formula & space group & theory & result \\
\hline
La$_{8}$Ga$_{2}$Sn & C2/m & DFT (r2SCAN) & mean La Bader volume 29.7 Å³; mean Ga Bader volume 31.1 Å³; mean Sn Bader volume 42.7 Å³ \\
VRuIr$_{6}$ & P4/mmm & DFT (r2SCAN) & mean V Bader volume 8.5 Å³; mean Ru Bader volume 12.4 Å³; mean Ir Bader volume 15.1 Å³ \\
Ba$_{2}$CaF$_{8}$ & C2/m & DFT (r2SCAN) & mean Ba Bader volume 23.7 Å³; mean Ca Bader volume 11.6 Å³; mean F Bader volume 15.2 Å³ \\
Ca$_{3}$In$_{2}$Ga & P-3m1 & DFT (r2SCAN) & mean Ca Bader volume 15.3 Å³; mean In Bader volume 39.5 Å³; mean Ga Bader volume 36.6 Å³ \\
brownmillerite Sr$_{2}$MnGaO$_{5}$ & - & r2SCAN+U & mean Sr Bader volume 15.8 Å³; mean Mn Bader volume 8.1 Å³; mean Ga Bader volume 9.7 Å³; mean O Bader volume 14.2 Å³ \\
wurtzite-stannite Ag$_{2}$ZnSiS$_{4}$ & - & DFT (r2SCAN) & mean Ag Bader volume 21.5 Å³; mean Zn Bader volume 13.2 Å³; mean Si Bader volume 5.9 Å³; mean S Bader volume 26.0 Å³ \\
SrCu$_{9}$Sn$_{4}$ & I4/mcm & DFT (r2SCAN) & mean Sr Bader volume 19.2 Å³; mean Cu Bader volume 14.1 Å³; mean Sn Bader volume 21.1 Å³ \\
GeS & P63mc & r2SCAN+rVV10 & mean Ge Bader volume 21.2 Å³; mean S Bader volume 25.8 Å³ \\
Ni$_{9}$IrPt$_{2}$ & P4/mmm & DFT (r2SCAN) & mean Ni Bader volume 10.2 Å³; mean Ir Bader volume 16.2 Å³; mean Pt Bader volume 16.7 Å³ \\
InNbF6 & Fm-3m & DFT (r2SCAN) & mean In Bader volume 31.5 Å³; mean Nb Bader volume 8.5 Å³; mean F Bader volume 17.3 Å³ \\
Ni$_{6}$CuAl$_{3}$ & P2$_{1}$/m & DFT (r2SCAN) & mean Ni Bader volume 14.1 Å³; mean Cu Bader volume 11.4 Å³; mean Al Bader volume 5.5 Å³ \\
La$_{6}$Ge$_{2}$BiTe$_{3}$ & C2/m & r2SCAN+rVV10 & mean La Bader volume 24.6 Å³; mean Ge Bader volume 38.6 Å³; mean Bi Bader volume 44.3 Å³; mean Te Bader volume 44.0 Å³ \\
LaMg2Ni3 & P6/mmm & DFT (r2SCAN) & mean La Bader volume 23.2 Å³; mean Mg Bader volume 7.5 Å³; mean Ni Bader volume 23.1 Å³ \\
Sc$_{12}$Ni$_{6}$P & Im-3 & DFT (r2SCAN) & mean Sc Bader volume 13.9 Å³; mean Ni Bader volume 23.9 Å³; mean P Bader volume 34.2 Å³ \\
C$_{6}$H$_{9}$NO$_{7}$S & P-1 & r2SCAN+rVV10 & mean C Bader volume 10.9 Å³; mean H Bader volume 3.6 Å³; mean O Bader volume 17.3 Å³; mean N Bader volume 7.0 Å³; mean S Bader volume 5.2 Å³ \\
HoMn$_{4}$Al$_{8}$ & I4/mmm & DFT (r2SCAN) & mean Ho Bader volume 16.3 Å³; mean Mn Bader volume 18.5 Å³; mean Al Bader volume 13.7 Å³ \\
TiNi$_{2}$Cu & I4/mmm & DFT (r2SCAN) & mean Ti Bader volume 9.1 Å³; mean Ni Bader volume 12.8 Å³; mean Cu Bader volume 12.2 Å³ \\
RaSc2(SeO3)4 & P-1 & DFT (r2SCAN) & mean Ra Bader volume 29.5 Å³; mean Sc Bader volume 8.4 Å³; mean Se Bader volume 16.6 Å³; mean O Bader volume 16.2 Å³ \\
bismuth(III) selenite & P2$_{1}$/c & DFT (r2SCAN) & mean Bi Bader volume 17.9 Å³; mean Se Bader volume 15.8 Å³; mean O Bader volume 15.0 Å³ \\
AlCrRhO$_{6}$ & P4$_{2}$nm & DFT (r2SCAN) & mean Al Bader volume 3.2 Å³; mean Cr Bader volume 6.5 Å³; mean Rh Bader volume 10.3 Å³; mean O Bader volume 11.0 Å³ \\
MgZn$_{4}$Al$_{2}$ & I4/mmm & DFT (r2SCAN) & mean Mg Bader volume 7.0 Å³; mean Zn Bader volume 19.8 Å³; mean Al Bader volume 12.9 Å³ \\
YbIrSn & P-62m & DFT (r2SCAN) & mean Yb Bader volume 15.2 Å³; mean Ir Bader volume 26.3 Å³; mean Sn Bader volume 20.9 Å³ \\
Zr6PtAl2 & P-62m & DFT (r2SCAN) & mean Zr Bader volume 18.6 Å³; mean Pt Bader volume 27.6 Å³; mean Al Bader volume 25.0 Å³ \\
Pb2(BO3)Br & P321 & DFT (r2SCAN) & mean Pb Bader volume 27.0 Å³; mean B Bader volume 1.5 Å³; mean O Bader volume 15.7 Å³; mean Br Bader volume 40.8 Å³ \\